Computed values

formula & symmetry & case & functional & result \\
\hline
Zr$_{7}$Al$_{2}$MgN$_{11}$ & Cm, #8 & wavelength: 555, thickness: 200 & r2SCAN & CIELAB b* -20; C* 20; solar-weighted absorptance of a planar surface 61 %; visible light transmittance of a film 200 nm thick 10 %; width of the photon-energy range with indefinite permittivity 0.18 eV; absolute reflectance anisotropy between polarizations at 555 nm 3 points \\
Ir$_{4}$Rh & R$\bar{3}$m, #166 & wavelength: 633, thickness: 10 & r2SCAN & CIELAB b* -1; C* 1; solar-weighted absorptance of a planar surface 19 %; visible light transmittance of a film 10 nm thick 9 %; width of the photon-energy range with indefinite permittivity 0.00 eV; absolute reflectance anisotropy between polarizations at 633 nm 0 points \\